First-principles data

| Crystal | Space group | Case | Functional | Remark | Substitution energy [eV] |
|---|---|---|---|---|---|
| TiGeSi | F222 | point defect Ga(Ge), on 1 of 12 sublattice sites | PBE | - | 0.15 |
| In2AlGaS6 | R3 | point defect Sn(In) (site 1 of 2), on 1 of 6 sublattice sites | SCAN | doubtful: it includes the strain energy of another functional's geometry | 1.39 |
| zinc-blende AlP | - | point defect Zn(Al), on 1 of 27 sublattice sites | SevenNet-0 (machine-learned potential) | - | 0.78 |
| Mg2Pd3O8 | P63mc | point defect Cu(Pd), on 1 of 6 sublattice sites | MACE-MPA-0 (machine-learned potential) | - | 0.17 |